* Hf3Ta4C7 (Cm, no. 8), N incorporated on the C sublattice (N_C) (site 6 of 7), 1 in 21: r2SCAN meta-GGA substitution energy -1.27 eV
* Hf3Zr4TaN8 (R-3m), Pb substituting for Zr (site 1 of 2), 1 in 8: HSE06 hybrid DFT substitution energy 6.67 eV
* TiNi4Al5 (P4/mmm, no. 123), Zn incorporated on the Ni sublattice (Zn_Ni) (site 2 of 2), 1 in 16: r2SCAN meta-GGA substitution energy 1.43 eV
* In6GaP7 (P1, no. 1), S incorporated on the P sublattice (S_P) (site 2 of 4), 1 in 14: HSE06 hybrid DFT (remark: doubtful: it includes the strain energy of another functional's geometry) substitution energy 0.65 eV
* La6In2CO (Fm-3m, no. 225), Sc incorporated on the In sublattice (Sc_In), 1 in 8: r2SCAN+rVV10 (remark: doubtful) substitution energy 2.79 eV
* Ba2Bi2O7 (Imma, no. 74), Rb incorporated on the Ba sublattice (Rb_Ba) (site 2 of 2), 1 in 8: PET-MAD-S 1.6 (machine-learned potential) substitution energy 4.65 eV
* B2 NiAl (Pm-3m), Nb substituting for Ni, 1 in 16: HSE06 hybrid DFT (remark: doubtful) substitution energy 2.43 eV
* LiPbBr3 (P21/m), Zn substituting for Li, 1 in 6: DFT (PBEsol) (remark: doubtful: it relaxed to a cell whose proportions differ from the given one's by over 8%) substitution energy 3.21 eV